DFT results

WC run on Pb3SnPd8 (Pm) (remark: doubtful: it includes the strain energy of another functional's geometry) finished: excess enthalpy over a mechanical mixture of Pnma Pd2Sn and Pnma Pd2Pb = 5.082 meV per atom